First-principles data

crystal, symmetry, system, method, remark, defect formation enthalpy ΔHf [eV]
Si6C5Ge, C222, "neutral Si-on-Ge antisite, 48-atom cell, from the pure elements", MS1, doubtful: it includes the strain energy of another functional's geometry, -0.29